Relaxed structures from a DFT study of these cases:
- interstitial He in TiAlN2 (I41/amd)
- a neutral Al vacancy in TiAlN2 (I41/amd); reconstructed, with one Ti atom moved from its own site to a site of Al
- He trapped at a vacancy of Al in TiAlN2 (I41/amd)
- a neutral N vacancy in TiAlN2 (I41/amd)
- He trapped at a vacancy of N in TiAlN2 (I41/amd)
- a neutral Ti vacancy in TiAlN2 (I41/amd); reconstructed, with one Al atom moved from its own site to a site of Ti
- He trapped at a vacancy of Ti in TiAlN2 (I41/amd)
- He migration by the interstitial mechanism in TiAlN2 (I41/amd)

They can include metastable forms, forms that only their symmetry keeps from distorting, and reference structures, such as a clean host or a free molecule. Many lattices were held, and may come from another functional. Learned potentials proposed many of the starting structures, and made any amorphous part.

A supercell (32 Al, 1 He, 64 N and 32 Ti atoms), relaxed in r2SCAN:
129
Lattice="-8.3154 -8.3154 0 8.3154 -8.3154 0 0 8.3154 8.3222" pbc="T T T"
Ti 0 -12.47 0.003
Al 2.083 -10.398 0
Al 6.238 -10.374 0.009
Ti -4.167 -8.319 0.004
Ti 0.004 -8.327 0.013
Al -2.088 -6.261 0.019
Al -6.238 -6.234 0.003
Al 2.088 -6.236 0.006
Al 2.076 -2.078 0
N -2.077 -12.471 0.101
N 2.074 -12.469 0.102
N -6.242 -8.318 0.105
N -2.082 -8.326 0.113
N 2.081 -8.318 0.105
N 6.238 -8.316 0.102
N -2.079 -4.157 0.117
N 2.075 -4.157 0.099
N -2.082 -10.382 1.967
N 2.081 -10.39 1.975
N -6.24 -6.237 1.981
N -2.077 -6.238 1.979
N 2.074 -6.24 1.978
N 6.237 -6.237 1.964
N -2.077 -2.077 1.978
N 2.074 -2.076 1.974
Al -2.088 -12.449 2.061
Ti 0.004 -10.382 2.067
Ti 4.156 -10.392 2.082
Al -2.083 -8.316 2.081
Al 2.083 -8.311 2.08
Ti -4.159 -6.239 2.087
Ti 0 -6.239 2.078
Ti 4.158 -6.235 2.086
Al -6.227 -4.158 2.074
Al -2.079 -4.158 2.083
Al 2.078 -4.159 2.077
Ti 0.003 -2.081 2.084
Ti 4.149 -2.074 2.076
Al -2.078 -0.019 2.072
Al 2.076 0 2.08
Ti -0.004 2.077 2.092
N 0.008 -12.468 2.18
N -4.161 -8.312 2.183
N 0.003 -8.312 2.186
N 4.16 -8.317 2.182
N -4.159 -4.159 2.185
N 0.001 -4.159 2.183
N 4.132 -4.154 2.162
N -0.002 -0.003 2.179
N 6.164 -4.093 3.977
Al 0.073 -12.39 4.128
Ti -2.09 -10.384 4.136
N -2.079 -8.313 4.056
N 2.083 -8.313 4.057
Ti 6.192 -6.277 4.07
N -6.231 -4.152 4.054
N -2.078 -4.157 4.055
N 2.082 -4.157 4.056
Al 4.169 -4.143 4.148
N -2.083 0.002 4.059
N 2.089 -0.006 4.057
Al 0.003 -8.311 4.161
Ti -6.224 -6.245 4.156
Ti -2.082 -6.236 4.166
Ti 2.088 -6.233 4.165
Al -4.156 -4.156 4.159
Al 0.002 -4.162 4.161
Ti -6.219 -2.062 4.159
Ti -2.08 -2.087 4.162
Ti 2.08 -2.082 4.157
Al -4.165 -0.008 4.163
Al 0.009 -0.004 4.16
Al 4.155 -0.004 4.158
N 0.045 2.021 4.248
N 0.005 -10.379 4.257
N -4.155 -6.236 4.269
N 0.004 -6.236 4.264
N 4.15 -6.246 4.262
N -4.155 -2.08 4.264
N 0.001 -2.078 4.264
N 4.151 -2.063 4.261
He -1.212 3.118 5.199
N 0.001 -8.315 6.138
N -4.155 -4.158 6.133
N 0.004 -4.158 6.138
N 4.151 -4.148 6.138
N -4.164 -0.015 6.141
N 0.005 -0.015 6.146
N 4.16 0.001 6.138
Ti -2.08 -8.307 6.24
Al 0.003 -6.232 6.241
Ti -2.082 -4.158 6.236
Ti 2.089 -4.16 6.237
Ti -6.223 -4.149 6.246
Al -8.307 -2.075 6.242
Al -4.16 -2.074 6.244
Al 0.003 -2.083 6.241
Al 4.15 -2.069 6.239
Ti -6.235 0.003 6.245
Ti 2.096 -0.016 6.244
Al 4.159 2.078 6.243
N 0.044 4.216 6.154
N -2.078 -6.236 6.347
N 2.082 -6.237 6.346
N -6.226 -2.072 6.345
N -2.079 -2.081 6.346
N 2.083 -2.08 6.345
N 6.232 -2.082 6.344
Ti -2.089 -0.01 6.266
Al 0.071 1.996 6.274
Al -4.147 2.064 6.253
N 2.084 2.074 6.348
Ti -2.125 4.198 6.334
N -2.15 2.016 6.425
N 0.001 -6.234 8.22
N -4.161 -2.081 8.219
N 0.003 -2.082 8.216
N 4.159 -2.076 8.22
N -4.183 2.076 8.239
N 0.007 2.074 8.223
N 4.157 2.08 8.217
N -0.002 6.24 8.223
Ti 0.003 -8.313 8.318
Al -2.079 -6.236 8.319
Ti -4.158 -4.155 8.315
Ti 4.157 -4.158 8.315
Al -2.083 -2.077 8.321
Ti 4.156 -0.001 8.32
Ti -0.004 4.161 8.311

A supercell (32 Al, 1 He, 64 N and 32 Ti atoms), relaxed in r2SCAN:
129
Lattice="-8.3154 -8.3154 0 8.3154 -8.3154 0 0 8.3154 8.3222" pbc="T T T"
Al -2.071 -14.541 0.012
Ti 0 -12.468 0.039
Al -2.09 -10.404 0.006
Al 2.092 -10.388 0.004
Ti -4.152 -8.307 0.004
Ti -0.006 -8.324 0.005
Ti 4.166 -8.31 0
Ti 8.31 -8.313 -0.001
Al -6.247 -6.243 0.008
Ti -4.154 -4.163 0.003
N -2.08 -12.475 0.124
N 2.083 -12.472 0.112
N -6.236 -8.311 0.102
N -2.078 -8.317 0.103
N 2.079 -8.316 0.098
N 6.237 -8.314 0.103
N -2.077 -4.159 0.087
N 2.074 -4.158 0.095
N -2.08 -10.393 1.98
Ti 0.001 -10.374 2.044
N 2.087 -10.382 1.979
N -6.234 -6.237 1.988
N -2.079 -6.237 1.971
N 2.072 -6.238 1.97
N 6.236 -6.233 1.99
N -2.07 -2.085 1.968
N 2.069 -2.08 1.969
Al -2.085 -8.317 2.083
Al 2.084 -8.301 2.068
Ti -4.148 -6.241 2.071
Ti -0.006 -6.234 2.075
Ti 4.152 -6.235 2.073
Al -6.199 -4.163 2.071
Al -2.073 -4.16 2.071
Al 2.068 -4.162 2.069
Al 6.207 -4.151 2.117
Ti -4.146 -2.073 2.084
Ti -0.002 -2.092 2.06
Ti 4.145 -2.078 2.084
Al -2.075 -0.008 2.077
Al 2.079 -0.01 2.076
Ti 0.003 2.065 2.124
N 0.022 -12.455 2.24
N -4.155 -8.316 2.175
N 0 -8.307 2.179
N 4.161 -8.312 2.177
N -4.142 -4.157 2.179
N -0.002 -4.162 2.173
N 4.106 -4.157 2.152
N -0.001 -0.022 2.16
N -2.086 -8.316 4.058
N 2.092 -8.287 4.05
N -2.076 -4.162 4.057
N 2.067 -4.157 4.063
N -6.14 -4.139 4.056
N 5.959 -4.114 4.06
N -2.103 -0.021 4.056
N 2.114 -0.029 4.052
Al -4.155 -8.312 4.16
Al -0.019 -8.305 4.16
Ti 2.069 -6.251 4.167
Ti -2.076 -6.235 4.162
Al -4.147 -4.178 4.161
Al 0.002 -4.155 4.16
Al 4.078 -4.16 4.156
Al -7.942 -3.785 4.159
Ti -2.095 -2.089 4.158
Ti 2.092 -2.068 4.162
Ti 6.174 -2.105 4.158
Ti -6.123 -1.968 4.162
Al -0.001 -0.081 4.164
Al -4.136 0.023 4.16
Ti -2.116 2.039 4.162
Ti 2.052 2.017 4.167
He -0.673 3.485 4.168
N 0.02 -10.298 4.265
N 4.136 -6.26 4.265
N -4.159 -6.244 4.263
N -0.004 -6.234 4.265
N -4.129 -2.066 4.273
N 0.001 -2.091 4.259
N 4.129 -2.043 4.27
N 0.043 1.8 4.261
N 0.001 -8.3 6.143
N -4.149 -4.158 6.142
N -0.004 -4.16 6.149
N -4.155 0.004 6.145
N 4.157 0.002 6.147
N 0.019 4.18 6.082
Ti 2.086 -8.304 6.236
Al 4.151 -6.233 6.245
Ti -2.076 -4.163 6.245
N 4.136 -4.159 6.162
Ti 6.222 -4.154 6.197
Al 4.147 -2.079 6.247
N 0.001 -0.051 6.17
Ti -2.078 -0.007 6.244
Ti 2.08 -0.013 6.235
Ti 6.232 0.01 6.246
Al 0.006 2.049 6.206
Al 4.156 2.073 6.24
Al -0.004 -10.357 6.251
Al -0.003 -6.231 6.251
Ti 2.066 -4.161 6.258
N -6.224 -2.07 6.343
Al -4.143 -2.074 6.255
Al -0.003 -2.09 6.253
N 6.237 -2.077 6.333
N -2.075 2.079 6.332
N 2.081 2.076 6.342
Ti 2.099 4.159 6.275
N -2.078 -6.237 6.35
N 2.073 -6.229 6.354
N -2.08 -2.086 6.352
N 2.077 -2.088 6.353
N -0.002 -6.235 8.236
N -4.158 -2.079 8.224
N 0 -2.084 8.228
N 4.162 -2.079 8.219
N -4.156 2.08 8.219
N -0.001 2.077 8.198
N 4.156 2.079 8.219
N 0.001 6.241 8.21
Al -6.229 -2.066 8.317
Al 6.23 -2.09 8.313
Al -2.068 2.086 8.308
Al 2.069 2.068 8.315
Ti 0.005 4.158 8.285
Ti 4.15 4.151 8.32

A supercell (31 Al, 1 He, 64 N and 32 Ti atoms), relaxed in r2SCAN:
128
Lattice="-8.3154 -8.3154 0 8.3154 -8.3154 0 0 8.3154 8.3222" pbc="T T T"
Ti -4.154 -12.452 0.002
Ti 0 -12.467 0.017
Ti 4.196 -12.4 0.008
Al -2.075 -10.393 -0.001
Ti 6.219 -10.393 0.009
Ti 4.196 -8.388 0.009
Ti -4.154 -8.335 0.003
Ti 0.001 -8.32 0.017
Al -6.226 -6.226 0.011
Al -2.088 -6.241 0.012
Al 2.09 -6.244 0.011
Al 6.227 -6.232 0.012
Ti -0.037 -4.128 0.015
Ti -0.036 -0.028 0.015
N -2.08 -12.469 0.1
N 2.079 -12.47 0.098
Al 2.123 -10.395 0.052
N -6.23 -8.313 0.09
N -2.08 -8.317 0.099
N 2.079 -8.317 0.098
N 6.236 -8.239 0.117
N -2.08 -4.233 0.118
N 2.085 -4.159 0.09
N -2.093 -10.393 1.978
N 1.968 -10.394 2.023
N -6.24 -6.255 1.989
N -2.076 -6.268 1.997
N 2.075 -6.217 1.989
N 6.239 -6.204 1.997
N 2.09 -2.078 1.979
Ti -0.001 -14.544 2.078
Ti -4.16 -10.393 2.07
Ti -0.028 -10.394 2.051
He 4.155 -10.393 2.082
Al 2.176 -8.403 2.075
Al -6.244 -8.307 2.074
Al -2.076 -8.315 2.086
N 4.161 -8.203 2.143
Ti -4.157 -6.269 2.101
Ti -0.001 -6.243 2.078
Ti 4.159 -6.202 2.101
N -4.153 -4.269 2.143
Al 2.071 -4.164 2.074
Al 6.239 -4.157 2.086
Al -6.14 -4.068 2.074
Al -2.17 -4.075 2.095
N -1.986 -2.078 2.08
Ti 0.025 -2.078 2.053
Al -2.171 -0.081 2.095
N -0.016 -12.475 2.179
N -4.162 -8.328 2.186
N -0.016 -8.312 2.179
N 0.011 -4.162 2.177
N 4.153 -4.144 2.186
N 0.011 0.005 2.177
N -2.082 -8.314 4.068
N 2.089 -8.318 4.057
N -6.226 -4.153 4.057
N -2.084 -4.163 4.069
N 2.078 -4.156 4.064
N 6.234 -4.157 4.068
Al -4.154 -4.091 4.106
Al -4.155 -0.066 4.106
N -2.084 0.007 4.069
N 2.078 -0.001 4.064
Al 0.005 -12.465 4.15
N 0.019 -10.393 4.241
Al 0.006 -8.322 4.15
Ti -6.228 -6.231 4.159
Ti -2.087 -6.236 4.155
Ti 2.087 -6.24 4.159
Ti 6.228 -6.236 4.155
Al -0.007 -4.157 4.151
Al 4.158 -4.157 4.165
Ti -6.192 -2.078 4.153
Ti -2.096 -2.078 4.168
Ti 2.082 -2.078 4.157
Ti 6.22 -2.078 4.176
Al -0.007 0.001 4.151
Al 4.157 0.001 4.165
N -4.158 -6.248 4.264
N 0 -6.239 4.262
N 4.158 -6.224 4.264
N -4.156 -2.078 4.346
N -0.011 -2.078 4.255
N 4.151 -2.078 4.258
N 0 2.083 4.262
N 0.007 -8.322 6.142
N -4.16 -4.177 6.143
N 0.001 -4.161 6.141
N 4.154 -4.155 6.148
N -4.16 0.021 6.144
N 0.001 0.005 6.141
N 4.154 -0.001 6.148
N 0.007 4.166 6.142
Ti 2.093 -8.308 6.23
Al -4.149 -6.233 6.249
Al -0.008 -6.24 6.25
Ti -6.222 -4.164 6.229
Ti 2.07 -4.157 6.24
Ti -2.084 -4.142 6.241
Al -8.286 -2.078 6.225
Al 0.01 -2.078 6.245
Al 4.12 -2.078 6.211
Ti -2.084 -0.014 6.24
Ti 2.069 0.001 6.241
Al -4.149 2.077 6.249
Al -0.008 2.084 6.249
N -2.077 -6.238 6.339
N 2.077 -6.233 6.342
Ti 6.236 -4.126 6.268
N -6.236 -2.078 6.331
Al -4.16 -2.078 6.258
N 2.05 -2.078 6.329
N 6.254 -2.078 6.253
Ti 6.236 -0.03 6.268
N -2.077 2.082 6.339
N 2.077 2.077 6.342
N -2.07 -2.078 6.351
N 4.094 -2.078 8.134
N 0.007 -6.231 8.228
N -4.156 -2.078 8.214
N -0.007 -2.078 8.223
N -4.164 2.085 8.237
N 0.007 2.075 8.228
N 4.151 2.074 8.238
N 0.072 6.237 8.214
Al -6.233 -2.079 8.317

A supercell (32 Al, 1 He, 63 N and 32 Ti atoms), relaxed in r2SCAN:
128
Lattice="-8.3154 -8.3154 0 8.3154 -8.3154 0 0 8.3154 8.3222" pbc="T T T"
Ti 0.006 -12.474 0.007
Al -6.238 -10.382 -0.001
Al 2.075 -10.396 0.001
Al 6.189 -10.159 0.021
Ti -4.175 -8.32 0.005
Ti 4.12 -8.29 0.005
Al -2.101 -6.293 0.016
Al -6.231 -6.231 0
Ti -4.152 -4.167 0.011
N -2.075 -12.472 0.097
N 2.085 -12.472 0.102
N -6.239 -8.317 0.107
N -2.082 -8.322 0.104
N 2.076 -8.316 0.108
N 6.235 -8.257 0.107
Ti 0.091 -4.192 0.076
N 2.077 -4.158 0.114
N -2.079 -10.396 1.978
N 2.079 -10.393 1.976
N -2.081 -6.269 1.999
N -6.239 -6.238 1.976
N 2.081 -6.239 1.979
N 6.236 -6.228 1.979
N -2.082 -2.077 1.956
N 2.075 -2.078 1.977
Ti 0.01 -14.544 2.075
Ti -4.163 -10.387 2.073
Ti 0.002 -10.399 2.08
Al -2.074 -8.329 2.086
Al 2.071 -8.319 2.088
Al 6.242 -8.271 2.096
Ti -4.165 -6.253 2.089
Ti 0.003 -6.237 2.078
Ti 4.149 -6.239 2.074
Al -6.227 -4.156 2.081
Al -2.107 -4.194 2.078
Al 2.099 -4.155 2.098
Al 6.228 -4.157 2.074
Ti -4.158 -2.07 2.089
Ti -0.008 -2.089 2.073
Al 2.07 -0.004 2.086
N 0.003 -12.47 2.183
N -4.163 -8.321 2.187
N 0.001 -8.323 2.184
N 4.159 -8.311 2.185
N -4.173 -4.161 2.186
N 0.014 -4.163 2.197
N 4.152 -4.155 2.181
N -0.005 0.002 2.181
N -2.079 -4.158 4.047
N 6.232 -4.16 4.036
N -2.082 -8.319 4.061
N 2.08 -8.316 4.059
N -6.236 -4.158 4.057
N 2.077 -4.158 4.063
Al 4.127 -4.156 4.149
Ti -2.079 -2.086 4.136
N -2.081 0 4.06
N 2.076 -0.001 4.058
Al 0.003 -8.317 4.162
Ti -2.081 -6.238 4.159
Ti 2.078 -6.241 4.164
Al -8.291 -4.158 4.155
Al -4.162 -4.158 4.158
Al 0.006 -4.159 4.165
Ti -6.234 -2.077 4.167
Ti 2.074 -2.075 4.166
Ti 6.229 -2.075 4.172
Al -4.157 0.003 4.162
Al -0.002 0 4.162
Al 4.15 -0.003 4.162
Ti -2.079 2.084 4.172
Ti 2.079 2.076 4.162
N -0.001 -10.393 4.263
N -4.158 -6.237 4.264
N -0.001 -6.239 4.266
N 4.154 -6.236 4.262
N -4.157 -2.079 4.263
N -0.001 -2.078 4.263
N 4.152 -2.079 4.265
N 0 2.077 4.261
N -0.003 -8.312 6.137
N -4.155 -4.157 6.131
N -0.001 -4.156 6.14
N 4.153 -4.161 6.13
Ti 6.192 -4.172 6.101
N -4.156 0 6.138
N -0.005 -0.001 6.137
N 4.157 0.006 6.138
N 0.007 4.153 6.125
Ti -2.079 -8.295 6.217
Ti 2.076 -8.314 6.242
Al 0.004 -6.225 6.24
Ti -6.221 -4.161 6.227
Ti -2.091 -4.158 6.233
Al -4.153 -2.071 6.24
Al -0.006 -2.086 6.241
Al 4.16 -2.073 6.247
Ti -2.076 0.007 6.241
Ti 2.071 0 6.243
Al -4.163 2.071 6.244
Al 0 2.099 6.242
Al 4.154 2.076 6.238
Al 0.006 6.232 6.241
N -2.079 -6.231 6.342
N 2.081 -6.236 6.347
Ti 2.1 -4.156 6.256
N -6.236 -2.08 6.349
N -2.081 -2.076 6.338
N -2.08 2.069 6.332
N 2.079 2.079 6.347
N 2.084 -2.077 6.351
N 6.231 -2.065 6.353
He -1.452 4.653 7.686
N 0.006 -6.231 8.217
N -4.16 -2.08 8.217
N 0.001 -2.077 8.22
N 4.18 -2.076 8.223
N -4.162 2.074 8.223
N 0 2.07 8.222
N 4.152 2.087 8.215
N -0.018 6.238 8.221
Al -2.08 -6.227 8.321
Ti -4.161 -4.155 8.315
Al -2.077 -2.076 8.32
Ti -8.286 0.023 8.318
Ti 0.011 0.004 8.315
Al 2.087 2.066 8.321

A supercell (32 Al, 1 He, 63 N and 32 Ti atoms), relaxed in r2SCAN:
128
Lattice="-8.3154 -8.3154 0 8.3154 -8.3154 0 0 8.3154 8.3222" pbc="T T T"
Ti 4.121 -12.468 0.002
Al -2.079 -10.381 0.002
Al 6.237 -6.241 0.003
Ti 0.055 -4.152 0.007
Ti 4.157 -4.153 0.005
N -2.081 -12.469 0.113
N 2.091 -12.469 0.094
N -6.238 -8.314 0.109
N -2.08 -8.329 0.104
N 2.077 -8.308 0.11
N 6.235 -8.295 0.104
N 2.066 -4.153 0.092
He -1.714 -4.171 0.779
N -2.072 -6.153 1.934
N -2.072 -2.159 1.933
N -2.077 -10.391 1.974
N 2.086 -10.397 1.972
N -6.229 -6.225 1.971
N 2.079 -6.23 1.974
N 6.238 -6.231 1.974
N 2.078 -2.077 1.974
Ti 0.006 -14.547 2.075
Al -2.078 -12.469 2.077
Al 2.062 -12.468 2.08
Ti -4.161 -10.39 2.076
Ti 0.005 -10.391 2.074
Ti 4.169 -10.391 2.064
Al -2.075 -8.33 2.079
Al 2.079 -8.31 2.083
Al 6.24 -8.29 2.078
Ti -4.147 -6.231 2.064
Ti -0.002 -6.224 2.076
Ti 4.154 -6.232 2.076
Al 2.087 -4.153 2.095
Ti -0.003 -2.084 2.074
Al 2.079 0.003 2.083
N 0.006 -12.469 2.184
N -4.147 -8.306 2.18
N -0.006 -8.307 2.18
N 4.168 -8.316 2.18
N -4.095 -4.154 2.171
N 0.003 -4.154 2.214
N 4.151 -4.154 2.184
N -0.007 0 2.18
Al -2.091 -4.152 2.382
N -2.078 -8.309 4.042
N -6.222 -4.154 4.046
N -2.078 0.003 4.042
N 2.081 -8.313 4.051
N 2.086 -4.153 4.065
N 6.235 -4.154 4.05
N 2.081 0.006 4.051
Al -0.004 -12.468 4.16
Ti -2.08 -10.391 4.158
Ti 2.082 -10.389 4.158
Al -4.164 -8.308 4.157
Al 0.009 -8.311 4.157
Al 4.152 -8.313 4.157
Ti -2.077 -6.252 4.189
Ti -6.234 -6.233 4.157
Ti 2.083 -6.237 4.162
Ti 6.236 -6.231 4.159
Al -4.189 -4.153 4.192
N -2.077 -4.153 4.187
Al 0.044 -4.153 4.196
Al 4.16 -4.153 4.162
Ti -2.077 -2.054 4.189
Ti 2.083 -2.07 4.162
Al 0.009 0.004 4.157
N 0.003 -10.391 4.259
N -4.156 -6.227 4.266
N 0.004 -6.231 4.271
N 4.158 -6.234 4.261
N -4.156 -2.08 4.266
N 0.004 -2.075 4.271
N 4.158 -2.072 4.261
N 0.003 2.085 4.259
N -0.002 -8.309 6.132
N 4.163 -4.153 6.138
N -4.156 -0.002 6.131
N -0.002 0.003 6.132
N 4.16 0.011 6.131
N -0.005 4.162 6.132
Al 0 -10.394 6.237
Ti -2.078 -8.3 6.213
Al 0.009 -6.236 6.246
Al 4.155 -6.229 6.236
N -4.161 -4.153 6.154
N 0.006 -4.153 6.153
Ti 2.089 -4.153 6.245
Al -4.164 -2.076 6.245
Al 0.009 -2.071 6.246
Al 4.155 -2.077 6.236
Ti -6.236 0.002 6.242
Ti -2.079 -0.007 6.212
Ti 2.079 0.007 6.242
Al 0 2.089 6.237
Al 4.151 2.085 6.245
Ti -2.078 4.163 6.248
Ti 2.068 4.162 6.24
N 2.082 -6.234 6.346
Ti -2.074 -4.154 6.276
N -6.24 -2.075 6.346
N 2.082 -2.073 6.346
N 6.237 -2.051 6.304
N -2.079 2.06 6.305
N 2.075 2.084 6.346
N -2.077 -6.231 6.355
N -2.077 -2.076 6.355
N 0.006 -6.234 8.219
N -4.163 -2.076 8.219
N 0.006 -2.073 8.218
N 4.156 -2.067 8.211
N -4.158 2.076 8.212
N -0.014 2.084 8.216
N 4.152 2.085 8.219
N -0.011 6.241 8.216
Al 2.077 -6.239 8.318
Ti 0.001 -4.153 8.319
Al -6.234 -2.069 8.319
Al 2.078 -2.068 8.318
Al 6.218 -1.932 8.255
Ti -8.29 0.004 8.319
Ti -4.187 -0.003 8.319
Ti 0.025 0.003 8.319
Ti 4.129 0.011 8.319
Al -2.097 1.934 8.255
Al 2.081 2.078 8.319

A supercell (32 Al, 1 He, 64 N and 31 Ti atoms), relaxed in r2SCAN:
128
Lattice="-8.3154 -8.3154 0 8.3154 -8.3154 0 0 8.3154 8.3222" pbc="T T T"
Ti -0.006 -12.455 -0.001
Al -2.082 -10.408 0.003
Al 2.091 -10.379 0.005
Al 6.262 -10.302 0.038
Ti -4.14 -8.315 0.013
Ti -0.014 -8.315 0.004
Al -6.268 -6.268 0.006
Al 2.091 -6.25 0.005
Al 6.263 -6.327 0.039
Al -2.083 -6.221 0.002
Ti -0.006 -4.174 0
Al 2.047 -2.045 0.006
N 2.076 -12.473 0.091
N -2.076 -12.444 0.082
N -6.288 -8.315 0.059
N -2.084 -8.315 0.128
N 2.092 -8.315 0.075
Ti 4.221 -8.314 0.101
N -2.076 -4.185 0.082
N 2.075 -4.156 0.091
Al -0.044 0.001 0.085
N -2.08 -10.395 1.978
N 2.077 -10.407 1.983
N -6.232 -6.214 1.986
N -2.079 -6.234 1.978
N 2.076 -6.222 1.983
N 6.241 -6.082 1.994
N -2.074 -2.232 1.994
N 2.083 -2.099 1.986
Al -2.086 -12.451 2.077
Ti -4.167 -10.392 2.071
Ti 0.005 -10.398 2.064
Al -6.236 -8.315 2.066
Al -2.072 -8.315 2.08
Al 2.062 -8.315 2.081
Ti 4.211 -6.283 2.076
Ti -4.166 -6.237 2.072
Ti 0.005 -6.231 2.064
Al -6.229 -4.155 2.078
Al -2.087 -4.179 2.077
Al 2.087 -4.159 2.078
Ti -0.049 -2.064 2.117
Ti -4.104 -2.031 2.076
He -2.07 0 2.072
N 0.153 0.001 2.114
Ti -0.048 2.065 2.118
N 0.016 -12.473 2.179
N -4.172 -8.315 2.178
N 0.006 -8.315 2.183
N 4.014 -8.314 2.172
N -4.17 -4.162 2.178
N 0.015 -4.156 2.179
N 4.145 -4.152 2.178
N -2.079 -8.315 4.028
N 2.055 -8.315 4.076
Ti 6.237 -6.275 4.084
N -6.238 -4.155 4.07
N -2.076 -4.16 4.081
N 2.077 -4.158 4.07
N 6.239 -4.154 4.081
Ti -2.078 -2.038 4.084
Al -4.084 0 4.119
Al -0.066 0 4.101
N 2.096 0.001 4.074
Al -0.007 -12.456 4.161
Ti -2.08 -10.382 4.168
Al 0.015 -8.314 4.158
Ti -2.08 -6.247 4.168
Ti 2.084 -6.242 4.171
Al -4.15 -4.154 4.155
Al -0.007 -4.173 4.161
Al 4.165 -4.16 4.155
Ti -6.232 -2.071 4.171
Ti 2.077 -2.074 4.159
N -2.078 0.001 4.243
Al 4.136 0.001 4.152
Ti 2.077 2.076 4.159
N 0.004 -10.389 4.262
N -4.161 -6.237 4.261
N 0.003 -6.24 4.262
N 4.161 -6.239 4.257
N -4.154 -2.075 4.257
N -0.003 -2.068 4.255
N 4.154 -2.077 4.261
N -0.003 2.069 4.255
N -4.158 -4.16 6.142
N 0.001 -4.168 6.147
N 4.158 -4.154 6.142
N 0.009 0.001 6.142
N 4.161 0.001 6.149
N 0.001 4.17 6.147
Ti -2.087 -8.315 6.159
N 0.004 -8.315 6.167
Ti 2.113 -8.315 6.199
Ti 2.078 -4.16 6.247
Al -4.144 -2.076 6.239
Al -0.011 -2.072 6.235
N -4.165 0.001 6.151
Ti 2.053 0.001 6.218
Al -4.144 2.078 6.24
Al -0.011 2.074 6.236
Ti 2.078 4.162 6.246
Al -0.002 -10.36 6.262
Al -0.002 -6.269 6.262
N -2.078 -6.232 6.331
N 2.082 -6.238 6.339
Ti -2.077 -4.18 6.263
Ti 6.239 -4.133 6.262
N -6.234 -2.076 6.339
N -2.077 -2.077 6.336
N 2.078 -2.078 6.342
Al 4.16 -2.064 6.251
N 6.237 -2.082 6.331
Ti -2.072 0.001 6.313
N -2.077 2.079 6.336
N 2.078 2.079 6.342
Al 4.16 2.066 6.251
N -0.006 -6.308 8.245
N -4.16 -2.079 8.222
N 0.001 -2.081 8.217
N 4.168 -2.072 8.231
N 6.276 0.001 8.213
N -4.16 2.081 8.222
N 0.001 2.082 8.217
N 4.168 2.074 8.23
N -0.006 6.31 8.245
Ti -4.153 -4.157 8.319
Ti -4.153 4.158 8.319
